First-principles data

crystal	space group	case	functional	remark	result	measured
NbMo7	R-3m	-	r2SCAN meta-GGA	-	electronic density of states near the Fermi level (within about 0.4 eV) 0.512 states/eV per atom	-
cubic RhMgSb	F-43m, #216	Ca-for-Mg substitution, 1 out of 8	r2SCAN+D3(BJ)	-	electronic density of states near the Fermi level (within about 0.4 eV) 0.568 states/eV per atom	-
hexagonal Al<sub>5</sub>Ga	P-6m2, #187	-	r2SCAN meta-GGA	-	electronic density of states near the Fermi level (within about 0.4 eV) 0.351 states/eV per atom	-
trigonal W<sub>5</sub>V<sub>5</sub>Ti<sub>2</sub>	P3m1, #156	Hf-for-vanadium substitution (next to 2 Ti, 3 V and 9 W), 1 out of 15	DFT (PBEsol)	-	electronic density of states near the Fermi level (within about 0.4 eV) 1.185 states/eV per atom	-
Si3CGe2	P3m1	-	DFT (PBEsol)	-	electronic density of states near the Fermi level (within about 0.4 eV) 0.151 states/eV per atom	-
cubic RuTa<sub>3</sub>	Pm-3n, #223	Mn-for-Ru substitution, 1 out of 8	r2SCAN meta-GGA	-	electronic density of states near the Fermi level (within about 0.4 eV) 0.622 states/eV per atom	-
trigonal In<sub>3</sub>AuCa<sub>3</sub>Ge<sub>2</sub>	P31m, #157	neutral H at an interstitial site, cell size N<sub>atoms</sub> = 27	r2SCAN meta-GGA	-	electronic density of states near the Fermi level (within about 0.4 eV) 0.212 states/eV per atom	-
Ta2Nb7	C2/m	Hf substituting for Nb (site 1 of 4), 1 in 28	r2SCAN+rVV10	-	electronic density of states near the Fermi level (within about 0.4 eV) 1.319 states/eV per atom	-
CsCl-type GaCo	-	Au-for-Co substitution, 1 out of 16	r2SCAN+rVV10	-	electronic density of states near the Fermi level (within about 0.4 eV) 0.451 states/eV per atom; degree of spin polarisation around E<sub>F</sub> 10.39 %; net μ<sub>spin</sub> per cell 8.954 Bohr magnetons; maximum spin magnetic moment on a single atom 0.848 Bohr magnetons	-
tetragonal Zr<sub>5</sub>Te<sub>4</sub>	I4/m, #87	Cd-for-Zr substitution (12-fold site), 1 out of 15	DFT-LDA	-	electronic density of states near the Fermi level (within about 0.4 eV) 0.598 states/eV per atom	-
tetragonal MnV<sub>5</sub>Si<sub>2</sub>	P-4m2, #115	As-for-Si substitution, 1 out of 8	r2SCAN meta-GGA	doubtful: the average over energy may be far from the value at the Fermi level itself, and can even change the other way	electronic density of states near the Fermi level (within about 0.4 eV) 0.666 states/eV per atom	-
monoclinic Cu<sub>2</sub>SiTe<sub>3</sub>	Cm, #8	-	HSE06 hybrid DFT	-	electronic density of states near the Fermi level (within about 0.4 eV) 0.071 states/eV per atom	-
orthorhombic Pt<sub>4</sub>Mn<sub>5</sub>Fe	Amm2, #38	-	r2SCAN meta-GGA	-	electronic density of states near the Fermi level (within about 0.4 eV) 0.561 states/eV per atom; degree of spin polarisation around E<sub>F</sub> -20.86 %; maximum spin magnetic moment on a single atom 4.161 Bohr magnetons	-
cubic FeTiBa<sub>2</sub>O<sub>6</sub>	Fm-3m, #225	-	SOGGA	-	electronic density of states near the Fermi level (within about 0.4 eV) 0.316 states/eV per atom; degree of spin polarisation around E<sub>F</sub> 4.98 %; maximum spin magnetic moment on a single atom 2.939 Bohr magnetons	-
monoclinic Cu<sub>2</sub>Sc<sub>5</sub>	C2/c, #15	neutral vacant Sc site (next to 4 Cu and 8 Sc), cell size N<sub>atoms</sub> = 28	HISS	-	electronic density of states near the Fermi level (within about 0.4 eV) 0.641 states/eV per atom	-
hexagonal MoTi<sub>2</sub>C<sub>2</sub>Si	P-6m2, #187	B-for-C substitution (next to 3 Mo and 3 Ti), 1 out of 16	DFT (PBEsol)	doubtful: this method may have relaxed the cell to another structure than the given one	electronic density of states near the Fermi level (within about 0.4 eV) 0.413 states/eV per atom	-
tetragonal GaIr<sub>2</sub>Ti	P4/mmm, #123	Sn-for-Ga substitution, 1 out of 8	HSE06 hybrid DFT	-	electronic density of states near the Fermi level (within about 0.4 eV) 0.311 states/eV per atom	-
orthorhombic ZnBa<sub>2</sub>Si<sub>3</sub>	Fmmm, #69	neutral vacant Ba site (next to 8 Si and 4 Zn), cell size N<sub>atoms</sub> = 24	HISS	-	electronic density of states near the Fermi level (within about 0.4 eV) 0.242 states/eV per atom	-
τ-manganese aluminum	P4/mmm, #123	-	optB86b-vdW	-	electronic density of states near the Fermi level (within about 0.4 eV) 0.629 states/eV per atom; degree of spin polarisation around E<sub>F</sub> -34.26 %; maximum spin magnetic moment on a single atom 2.366 Bohr magnetons	MnAl (τ, P4/mmm): ordered moment 1.94 μB (for Mn)
tetragonal PtIrW<sub>2</sub>	P4/mmm, #123	neutral B at an interstitial site, cell size N<sub>atoms</sub> = 36	HSE06 hybrid DFT	-	electronic density of states near the Fermi level (within about 0.4 eV) 0.451 states/eV per atom	-
orthorhombic VMoW<sub>2</sub>Se<sub>8</sub>	Pmm2, #25	Sb-for-W substitution (site 2 of 2), 1 out of 4	r2SCAN+rVV10	-	electronic density of states near the Fermi level (within about 0.4 eV) 0.431 states/eV per atom	-
tetragonal InZr<sub>4</sub>Ge	P4/mcc, #124	neutral vacant Ge site, cell size N<sub>atoms</sub> = 24	DFT (PBEsol)	-	electronic density of states near the Fermi level (within about 0.4 eV) 0.965 states/eV per atom	-
monoclinic AlZnCa<sub>6</sub>	C2/m, #12	neutral vacant Zn site, cell size N<sub>atoms</sub> = 32	r2SCAN meta-GGA	-	electronic density of states near the Fermi level (within about 0.4 eV) 0.831 states/eV per atom	-
tetragonal Zr<sub>2</sub>Sr<sub>2</sub>Sb<sub>2</sub>OF<sub>2</sub>	I4/mmm, #139	neutral F self-interstitial, cell size N<sub>atoms</sub> = 36	DFT (PBEsol)	-	electronic density of states near the Fermi level (within about 0.4 eV) 0.283 states/eV per atom	-